DFT results

We ran DFT (PBE) on a two-dimensional crystal of In₄ICl₃ (remark: doubtful: the cell and its end members may not have kept one structure) and found that its energy of mixing from InI and InCl as such sheets is 28.44 meV/atom.